Calculated properties

NaLiB2N2H10 (space group P-1, #2)
functional: r²SCAN
electron density-of-states effective mass: 2.3 m0
effective density of states in the conduction band at 300 K: 8.5e+19 per cm³
energy distance from the lowest conduction band to the next: 1.07 eV
effective mass of holes: 3.9 m0
density-of-states mass m_d* for holes: 8.8 m0
effective DOS N_v (T = 300 K): 6.6e+20 per cm³

MgMnHfS4 (space group Imma, #74)
functional: r²SCAN
electron density-of-states effective mass: 0.71 m0
effective density of states in the conduction band at 300 K: 1.5e+19 per cm³
energy of the next same-spin conduction band above the lowest conduction band: 0.00 eV
effective mass of holes: 1.2 m0
density-of-states mass m_d* for holes: 1.5 m0
effective DOS N_v (T = 300 K): 4.4e+19 per cm³

lithium tantalate (space group P4/mbm, #127)
functional: r²SCAN
electron density-of-states effective mass: 1.4 m0
effective density of states in the conduction band at 300 K: 4.3e+19 per cm³
energy distance from the lowest conduction band to the next: 0.00 eV
effective mass of holes: 1.8 m0
density-of-states mass m_d* for holes: 4.0 m0
effective DOS N_v (T = 300 K): 2e+20 per cm³

strontium zinc oxysulfide (space group Pca21, #29)
functional: r²SCAN
electron density-of-states effective mass: 0.33 m0
effective density of states in the conduction band at 300 K: 4.7e+18 per cm³
energy distance from the lowest conduction band to the next: 0.53 eV
effective mass of holes: 1.5 m0
density-of-states mass m_d* for holes: 1.6 m0
effective DOS N_v (T = 300 K): 4.9e+19 per cm³

NaHgPO4 (space group Cmcm)
functional: r²SCAN
electron density-of-states effective mass: 0.44 m0
effective density of states in the conduction band at 300 K: 7.3e+18 per cm³
energy distance from the lowest conduction band to the next: 1.47 eV
effective mass of holes: 2.7 m0
density-of-states mass m_d* for holes: 7.6 m0
effective DOS N_v (T = 300 K): 5.2e+20 per cm³

Li3WF7 (space group R3m, #160)
functional: r2SCAN+U
electron density-of-states effective mass: 1.5 m0
effective density of states in the conduction band at 300 K: 4.6e+19 per cm³
energy of the next same-spin conduction band above the lowest conduction band: 1.94 eV
energy separation to the opposite-spin conduction band minimum: 0.80 eV
effective mass of holes: 37 m0
density-of-states mass m_d* for holes: 21 m0

BaIn2Te4 (space group I422, #97)
functional: r2SCAN+rVV10
electron density-of-states effective mass: 0.25 m0
effective density of states in the conduction band at 300 K: 3.2e+18 per cm³
energy distance from the lowest conduction band to the next: 1.82 eV
effective mass of holes: 0.59 m0
density-of-states mass m_d* for holes: 0.97 m0
effective DOS N_v (T = 300 K): 2.4e+19 per cm³

PdTeSe3 (space group P-1, #2)
functional: r2SCAN+rVV10
electron density-of-states effective mass: 0.34 m0
effective density of states in the conduction band at 300 K: 4.9e+18 per cm³
energy distance from the lowest conduction band to the next: 0.76 eV
effective mass of holes: 0.54 m0
density-of-states mass m_d* for holes: 1.2 m0
effective DOS N_v (T = 300 K): 3.3e+19 per cm³

CsSr2Br5 (space group Immm)
functional: r2SCAN+rVV10
electron density-of-states effective mass: 0.84 m0
effective density of states in the conduction band at 300 K: 1.9e+19 per cm³
energy distance from the lowest conduction band to the next: 0.27 eV
effective mass of holes: 8.8 m0
density-of-states mass m_d* for holes: 9.4 m0
effective DOS N_v (T = 300 K): 7.2e+20 per cm³

BiSnMoO6 (space group P42nm, #102)
functional: r2SCAN+U
electron density-of-states effective mass: 2.9 m0
effective density of states in the conduction band at 300 K: 1.2e+20 per cm³
energy of the next same-spin conduction band above the lowest conduction band: 0.00 eV
energy separation to the opposite-spin conduction band minimum: 0.40 eV
effective mass of holes: 1.5 m0
density-of-states mass m_d* for holes: 1.3 m0

Tl5PuSe4 (space group C2/m)
functional: r2SCAN+rVV10
electron density-of-states effective mass: 0.91 m0
effective density of states in the conduction band at 300 K: 2.2e+19 per cm³
energy of the next same-spin conduction band above the lowest conduction band: 0.48 eV
density-of-states mass m_d* for holes: 21 m0
effective DOS N_v (T = 300 K): 2.4e+21 per cm³
splitting between the top valence band and the next same-spin band: 0.04 eV

C2H6N2S (space group P-1, #2)
functional: r2SCAN+rVV10
electron density-of-states effective mass: 3.8 m0
effective density of states in the conduction band at 300 K: 1.8e+20 per cm³
energy distance from the lowest conduction band to the next: 0.08 eV
effective mass of holes: 4.0 m0
density-of-states mass m_d* for holes: 5.5 m0
effective DOS N_v (T = 300 K): 3.2e+20 per cm³

C2H10F7N2Ta (space group C2/c, #15)
functional: r2SCAN+rVV10
electron density-of-states effective mass: 31 m0
effective density of states in the conduction band at 300 K: 4.2e+21 per cm³
energy distance from the lowest conduction band to the next: 0.00 eV
effective mass of holes: 12 m0
density-of-states mass m_d* for holes: 9.4 m0
effective DOS N_v (T = 300 K): 7.2e+20 per cm³

Fr2Ni3Se4 (space group Fmmm, #69)
functional: r2SCAN+rVV10
electron density-of-states effective mass: 3.2 m0
effective density of states in the conduction band at 300 K: 1.4e+20 per cm³
energy distance from the lowest conduction band to the next: 0.31 eV
effective mass of holes: 1.7 m0
density-of-states mass m_d* for holes: 4.6 m0
effective DOS N_v (T = 300 K): 2.5e+20 per cm³

ordered Ba0.8Ca0.2Se (space group R-3m, #166)
functional: r2SCAN+rVV10
electron density-of-states effective mass: 1.0 m0
effective density of states in the conduction band at 300 K: 2.7e+19 per cm³
energy distance from the lowest conduction band to the next: 0.46 eV
effective mass of holes: 1.3 m0
density-of-states mass m_d* for holes: 1.2 m0
effective DOS N_v (T = 300 K): 3.5e+19 per cm³

CsZnAlAs2 (space group Cmme)
functional: r2SCAN+rVV10
electron density-of-states effective mass: 0.62 m0
effective density of states in the conduction band at 300 K: 1.2e+19 per cm³
energy distance from the lowest conduction band to the next: 0.00 eV
effective mass of holes: 0.78 m0
density-of-states mass m_d* for holes: 1.2 m0
effective DOS N_v (T = 300 K): 3.4e+19 per cm³

Rb3Sr2TaO6 (space group C2/m, #12)
functional: r²SCAN
electron density-of-states effective mass: 0.67 m0
effective density of states in the conduction band at 300 K: 1.4e+19 per cm³
energy distance from the lowest conduction band to the next: 1.02 eV
effective mass of holes: 4.9 m0
density-of-states mass m_d* for holes: 13 m0
effective DOS N_v (T = 300 K): 1.2e+21 per cm³

K2BaCeO4 (space group P2/m, #10)
functional: r²SCAN
electron density-of-states effective mass: 21 m0
effective density of states in the conduction band at 300 K: 2.3e+21 per cm³
energy distance from the lowest conduction band to the next: 0.01 eV
effective mass of holes: 3.4 m0
density-of-states mass m_d* for holes: 6.2 m0
effective DOS N_v (T = 300 K): 3.8e+20 per cm³

NaTlIrF6 (space group P-31c, #163)
functional: r²SCAN
electron density-of-states effective mass: 17 m0
effective density of states in the conduction band at 300 K: 1.8e+21 per cm³
energy of the next same-spin conduction band above the lowest conduction band: 0.00 eV
energy separation to the opposite-spin conduction band minimum: 2.52 eV
effective mass of holes: 4.1 m0
density-of-states mass m_d* for holes: 3.3 m0

Li3Sc3RhO8 (space group R-3m, #166)
functional: r²SCAN
electron density-of-states effective mass: 7.8 m0
effective density of states in the conduction band at 300 K: 5.5e+20 per cm³
energy of the next same-spin conduction band above the lowest conduction band: 2.02 eV
effective mass of holes: 4.1 m0
density-of-states mass m_d* for holes: 8.2 m0
effective DOS N_v (T = 300 K): 5.9e+20 per cm³

SbCl4F (space group I-4, #82)
functional: r2SCAN+rVV10
electron density-of-states effective mass: 0.70 m0
effective density of states in the conduction band at 300 K: 1.5e+19 per cm³
energy distance from the lowest conduction band to the next: 0.92 eV
effective mass of holes: 29 m0
density-of-states mass m_d* for holes: 20 m0
effective DOS N_v (T = 300 K): 2.3e+21 per cm³

FrTl5Cl6 (space group C2/m, #12)
functional: r2SCAN+rVV10
electron density-of-states effective mass: 0.67 m0
effective density of states in the conduction band at 300 K: 1.4e+19 per cm³
energy distance from the lowest conduction band to the next: 0.48 eV
effective mass of holes: 1.1 m0
density-of-states mass m_d* for holes: 1.3 m0
effective DOS N_v (T = 300 K): 3.8e+19 per cm³

C7H3OClF2 (space group P-1)
functional: r2SCAN+rVV10
electron density-of-states effective mass: 11 m0
effective density of states in the conduction band at 300 K: 9.6e+20 per cm³
energy distance from the lowest conduction band to the next: 0.17 eV
effective mass of holes: 3.6 m0
density-of-states mass m_d* for holes: 5.2 m0
effective DOS N_v (T = 300 K): 3e+20 per cm³

SbTeAt (space group P3m1)
functional: r2SCAN+rVV10
electron density-of-states effective mass: 0.42 m0
effective density of states in the conduction band at 300 K: 6.8e+18 per cm³
energy distance from the lowest conduction band to the next: 0.43 eV
effective mass of holes: 0.49 m0
density-of-states mass m_d* for holes: 1.8 m0
effective DOS N_v (T = 300 K): 6e+19 per cm³

KLiThTe3 (space group Cmcm)
functional: r2SCAN+rVV10
electron density-of-states effective mass: 0.81 m0
effective density of states in the conduction band at 300 K: 1.8e+19 per cm³
energy distance from the lowest conduction band to the next: 0.10 eV
effective mass of holes: 1.3 m0
density-of-states mass m_d* for holes: 3.6 m0
effective DOS N_v (T = 300 K): 1.7e+20 per cm³

C30H22Br8Cd2N4O12 (space group P-1, #2)
functional: r2SCAN+rVV10
electron density-of-states effective mass: 3.3 m0
effective density of states in the conduction band at 300 K: 1.5e+20 per cm³
energy distance from the lowest conduction band to the next: 0.04 eV
effective mass of holes: 4.5 m0
density-of-states mass m_d* for holes: 4.9 m0
effective DOS N_v (T = 300 K): 2.7e+20 per cm³

Ca4SiP4 (space group P42/nmc, #137)
functional: r²SCAN
electron density-of-states effective mass: 0.80 m0
effective density of states in the conduction band at 300 K: 1.8e+19 per cm³
energy distance from the lowest conduction band to the next: 0.51 eV
effective mass of holes: 1.3 m0
density-of-states mass m_d* for holes: 3.3 m0
effective DOS N_v (T = 300 K): 1.5e+20 per cm³

CaPtTeO6 (space group P312, #149)
functional: r²SCAN
electron density-of-states effective mass: 4.6 m0
effective density of states in the conduction band at 300 K: 2.5e+20 per cm³
energy distance from the lowest conduction band to the next: 0.38 eV
effective mass of holes: 3.8 m0
density-of-states mass m_d* for holes: 7.3 m0
effective DOS N_v (T = 300 K): 5e+20 per cm³

Fr2PmAgBr6 (space group Fm-3m, #225)
functional: r2SCAN+rVV10
electron density-of-states effective mass: 0.92 m0
effective density of states in the conduction band at 300 K: 2.2e+19 per cm³
energy distance from the lowest conduction band to the next: 0.02 eV
effective mass of holes: 0.78 m0
density-of-states mass m_d* for holes: 6.7 m0
effective DOS N_v (T = 300 K): 4.4e+20 per cm³

NaAcTe2O8 (space group I-4)
functional: r²SCAN
electron density-of-states effective mass: 0.47 m0
effective density of states in the conduction band at 300 K: 8.2e+18 per cm³
energy distance from the lowest conduction band to the next: 1.78 eV
effective mass of holes: 14 m0
density-of-states mass m_d* for holes: 28 m0
effective DOS N_v (T = 300 K): 3.6e+21 per cm³

CoSbF5 (space group C2/c, #15)
functional: r2SCAN+U
electron density-of-states effective mass: 4.2 m0
effective density of states in the conduction band at 300 K: 2.1e+20 per cm³
energy of the next same-spin conduction band above the lowest conduction band: 0.05 eV
effective mass of holes: 17 m0
density-of-states mass m_d* for holes: 14 m0
effective DOS N_v (T = 300 K): 1.3e+21 per cm³

SrAg2GeSe2S2 (space group C2, #5)
functional: r²SCAN
electron density-of-states effective mass: 0.27 m0
effective density of states in the conduction band at 300 K: 3.5e+18 per cm³
energy distance from the lowest conduction band to the next: 1.49 eV
effective mass of holes: 0.41 m0
density-of-states mass m_d* for holes: 0.43 m0
effective DOS N_v (T = 300 K): 7.2e+18 per cm³